Calculated properties

[r2SCAN] α-aluminum hydride: net magnetic moment μ = 0.0 μ_B/atom
[r2SCAN] NaLi₂AlF₆ (R3): high-frequency dielectric constant ε∞ (r2SCAN) = 1.90
[r2SCAN+rVV10] Na4HgP2 (R-3m): net magnetic moment μ = 0.0 μ_B/atom
[r2SCAN] Cr₂Fe₃NiPt₂ (Pm): net magnetic moment μ = 0.3 μ_B/atom
[r2SCAN+U+rVV10] MnMoTeBr₃ (Cmc2₁): net magnetic moment μ = 0.0 μ_B/atom
[r2SCAN+rVV10] CsNaLa₂O₄ (P1̄): bulk modulus B = 67 GPa
[GW (G0W0@HSE06)] Rb₂Ge₂O₃ (I2₁3): calculated band-gap energy = 3.8 eV
[r2SCAN+rVV10] RbCuCl3 (I4/mcm): net magnetic moment μ = 0.0 μ_B/atom
[r2SCAN] EuMg₂F₆ (P4/mmm): calculated Eg^dir = 1.41 eV
[HSE06] Ca₂InTaO₆ (P2₁/c): net magnetic moment μ = 0.0 μ_B/atom
[r2SCAN] plutonium trioxide (PuO₃) (Pm3̄m): maximum local magnetic moment = 2.26 μ_B, μ_0M_s = 0.34 T, absolute spin polarisation at the Fermi level = 100 %, magnetic energy difference ΔE = E_other − EFM (lowest-energy other order) = 64 meV per magnetic atom
[r2SCAN+rVV10] Ag₃FeCl₆ (P2₁/c): E_f = -0.8 eV per atom
[HSE06] LiCrTe₂ (P3̄m1): calculated Eg^dir = 1.18 eV
[r2SCAN] LiNiRhCl6 (R3) (remark: the magnetic order is undecided): net magnetic moment μ = 0.2 μ_B/atom
[HSEsol] TlCu2Br3 (Cmcm): net magnetic moment μ = 0.0 μ_B/atom
[r2SCAN] Sr₃Os₂Tc₂O₁₂ (C2): net magnetic moment μ = 0.0 μ_B/atom
[r2SCAN+rVV10] DyCrB4 (Pbam) (remark: 4f moments left out): maximum local magnetic moment = 1.62 μ_B, μ_0M_s = 0.00 T, absolute spin polarisation at the Fermi level = 0.0 %, magnetic energy difference ΔE = E_other − EFM (lowest-energy other order) = -215 meV per magnetic atom
[r2SCAN] Li₁₅Y₃Cu₂ (P4/mmm): volume per atom = 21 Å^3/atom
[r2SCAN+rVV10] KPd3Br7 (R3): net magnetic moment μ = 0.0 μ_B/atom
[r2SCAN+U] CsNiCoF7 (P4mm): net magnetic moment μ = 0.0 μ_B/atom
[r2SCAN] Ca₂Os₃B₅ (C2): E_f = -0.4 eV per atom
[r2SCAN+D4] CNSF₃ (Cmc2₁): net magnetic moment μ = 0.0 μ_B/atom
[r2SCAN] bismuth tantalate (BiTaO₄) (Pnna): net magnetic moment μ = 0.0 μ_B/atom
[HSE06] Al₂HfSe₄ (P3m1): calculated Eg^dir = 2.01 eV